[r2SCAN+rVV10] free-standing Hf₀.₅Zr₀.₅O₂ slab (parent phase: polar orthorhombic Pca21, orientation: (011), cation layers: 8), polar axis c, Hf and Zr in alternate planes, bare (remark: not checked against measurements; it may have no barrier to the lower form; only metastable): polar displacement in the film's middle as a share of the bulk's (along the bulk's direction) = 49 %, polar displacement of the cations relative to the anions in the film's middle (in-plane magnitude) = 0.149 Å, polar displacement of the cations relative to the anions in the film's middle (toward the positive face) = 0.053 Å